Simulation summary

| compound | space group | case | functional | largest local magnetic moment (spin contribution) [μ_B] |
|---|---|---|---|---|
| Cu<sub>2</sub>NiSe<sub>3</sub> | P-6m2 | at 6 GPa | rVV10 | 0.302 |
| BaSrVSnO<sub>6</sub> | P3m1 | - | PBE | 0.933 |